Simulation summary

crystal	symmetry	case	method	electronic density of states near the Fermi level (within about 0.4 eV) [states/eV per atom]
TlSe-type In0.5Ga0.5Se	I4/mcm, No. 140	Ga_Se (q = 0), 32-site supercell	HSEsol	0.091
BaPd3Ga4	P4/mmm	Au substituting for Pd (8-fold site), 16.7% Au	hybrid DFT (HSE06)	0.343
Nb2B3	C2/c, No. 15	Hf_Nb (12-fold site), 1 out of 20	hybrid DFT (HSE06)	0.239
Al4CuIr3La2	C222, No. 21	Ga_Al (site 2 of 3), 1 out of 12	hybrid DFT (HSE06)	0.492
Hf3Ir5B2	P4/mbm	Fe substituting for Ir (4-fold site), 1 in 20	hybrid DFT (HSE06)	0.199
Ru2Zr3Mg	P4/mmm, No. 123	-	DFT (PBEsol)	0.599
Rh7Sc4Ge6	Im-3m, No. 229	-	r2SCAN-L	0.435
Ag3AsSe4	P-43m, No. 215	Si_As, 1 out of 4	HISS	0.363